adsorbed Si$_2$H$_6$ on Si-terminated Mo$_3$Si(110) carrying 17.7 pre-adsorbed F per nm² (1.35 nm² cell) was studied in optB88-vdW//rev-vdW-DF2 (remark: the same calculation in rev-vdW-DF2 missed its lab check on clean surfaces; the surface itself rearranges; it may split as it lands; an adsorbate has partly split; it binds differently on the clean surface), where its change in adsorption energy from the clean surface (positive if weaker) equals 1.11 eV. Within rev-vdW-DF2, Rh(C2H4)2(acac) adsorbed on Rh(211) precovered with 1.7 acac per nm² (1.78 nm² cell, acac: acetylacetonate) (remark: this method missed its lab check on clean surfaces; it binds differently on the clean surface) is found to have a change in adsorption energy from the clean surface (positive if weaker) of 1.38 eV. SiCl4 adsorbed on Co/Si-terminated CoSi(100) precovered with 1.9 (EtCp) per nm² (1.56 nm² cell) was studied in rev-vdW-DF2 (remark: this method missed its lab check on clean surfaces; the clean surface's cell may differ in width), where its change in adsorption energy from the clean surface (positive if weaker) equals 0.10 eV. Within optB88-vdW//rev-vdW-DF2, the HCO adsorbate on Ru(10-15) precovered with ethylcyclopentadienyl at an areal density of 1.8 nm⁻² (1.69 nm² cell) (remark: the same calculation in rev-vdW-DF2 missed its lab check on clean surfaces; the clean surface's cell may differ in width) is found to have a change in adsorption energy from the clean surface (positive if weaker) of 0.03 eV.